{"compound": "CaAl2O4", "space_group": "P21/m", "system": "-1.2% uniaxial strain along [100]", "method": "DFT-r2SCAN", "remark": "without LO-TO splitting", "top zone-centre optical mode [1/cm]": 752}
{"compound": "CoIn2Cu", "space_group": "#123", "method": "DFT-HSE06", "remark": "not the ground state; doubtful: it relaxed to a cell whose proportions differ from the given one's by over 8%", "total magnetic moment per atom [Bohr magnetons per atom]": 0.47}
{"compound": "wurtzite BeSe", "space_group": "P63mc", "method": "DFT-PBEsol", "maximum zone-centre vibrational frequency of the computational cell [1/cm]": 568.0}
{"compound": "Co4ZrTaSi4", "space_group": "#65", "system": "+0.8% equibiaxial strain in (001)", "method": "PET-MAD-S 1.6 (machine-learned potential)", "remark": "without LO-TO splitting", "top zone-centre optical mode [1/cm]": 537}
{"compound": "Au2CrO2", "space_group": "P-3m1", "system": "+1% biaxial strain in the (0001) plane", "method": "DFT-r2SCAN", "average volume per atom [Å^3/atom]": 13.2}
{"compound": "SrPtP", "space_group": "#187", "method": "DFT-PBEsol", "average volume per atom [Å^3/atom]": 21.5}
{"compound": "Ba2PbSnSe3S", "space_group": "#6", "system": "uniaxial strain ε = +2% along [001]", "method": "DFT-PBEsol", "remark": "doubtful", "largest Se–ligand distance in the first coordination shell [angstrom]": 3.277}
{"compound": "GaAl6N3P4", "space_group": "#160", "method": "DFT-PBEsol", "average volume per atom [Å^3/atom]": 15.9}
{"compound": "HfRu2Ti", "space_group": "#123", "method": "rSCAN", "calculated energy band gap [eV]": 0.00}
{"compound": "Pt4AgTi5", "space_group": "#47", "method": "EAM (force field)", "shear modulus (VRH average) [GPa]": 33.06, "E_Hill [GPa]": 91.82, "maximum zone-centre vibrational frequency of the computational cell [1/cm]": 278.4, "polycrystalline Poisson's ratio ν (Hill average)": 0.389, "polycrystalline P-wave velocity [km s⁻¹]": 3.990, "transverse elastic wave velocity in the polycrystal [km s⁻¹]": 1.704}
{"compound": "In2ZrCl6", "space_group": "#164", "method": "rVV10", "remark": "without LO-TO splitting", "top zone-centre optical mode [1/cm]": 321}
{"compound": "Ca2BiBr", "space_group": "R-3m", "system": "-1% uniaxial strain along [0001]", "method": "r2SCAN+SOC", "average volume per atom [Å^3/atom]": 32.7}